[r2SCAN meta-GGA] Li8TeO3 (space group Pm-3m) (remark: doubtful: the cell and its end members may not have kept one structure): energy of mixing from Li2O and Li2Te in the Fm-3m structure = 326.6 meV/atom